Computed values

Crystal	Case	Functional	Remark	Result
the gas-phase ion-pair formation e⁻ + V(NtBu)Br3 → VBr3⁻ + NtBu⁺ (rearranged) + e⁻	-	r2SCAN-D4//ωB97X-D3(BJ)	not checked against measurements; the double hybrid and the other functionals disagree	thermodynamic threshold (T = 0 K) 7.30 eV
α-cristobalite SiO2(101) with 4.9 single silanols per nm²	band of the bend of OH bonded to Ge (one mode per cell) at the reacting site before the step Ge-O-H* + Hf(NMe2)4 → Ge-O-Hf(NMe2)3* + HNMe2 (earlier: GeCl4 binds at O-H and loses Cl as HCl, then H2O replaces the grafted group's Cl with OH, releasing HCl (three times)), 1.6 nm² cell	rev-vdW-DF2	such values missed their lab check in r2SCAN+rVV10	wave number (harmonic) 1274 cm^-1